First-principles data

r²SCAN gives the Al2CuNi(110) surface (Fm-3m) (4.1 Å thick) a surface energy of 1.5 J/m2.
r²SCAN gives the (10-10) face of silver aluminum diselenide (AgAlSe2) (R-3m) (5.4 Å thick) a surface energy of 0.8 J/m2.